1. reaction Mo(CH2CHCH2)Cp(CO)2* → Mo(CH2CHCH2)Cp(CO)* + CO* on Mo(110) precovered with 4.6 O per nm², slab area 1.75 × 10⁻¹⁴ cm² per cell: r²SCAN+rVV10//rev-vdW-DF2 (remark: the same calculation in rev-vdW-DF2 missed its lab check on clean surfaces' barriers) barrier height from the adsorbed reactant to the transition state 0.33 eV, transition-state energy referenced to the vapor-phase reactant -4.95 eV, transition-state energy relative to that on the clean surface, both referenced to the gas phase 0.38 eV
2. the reaction CHCHCC* → CHCHC* + C* on Al-terminated Al3Ti(110): rev-vdW-DF2 (remark: this method missed its lab check) barrier height from the adsorbed reactant to the transition state 1.31 eV